Simulation summary

Zr3S in P6322, No. 182 | SevenNet-0 (machine-learned potential) (remark: doubtful: it relaxed to a cell whose proportions differ from the given one's by over 8%) | elastic constant C11 34.33 GPa | elastic constant C12 169.9 GPa | elastic constant C13 94.62 GPa | elastic constant C33 176.7 GPa | elastic constant C44 30.67 GPa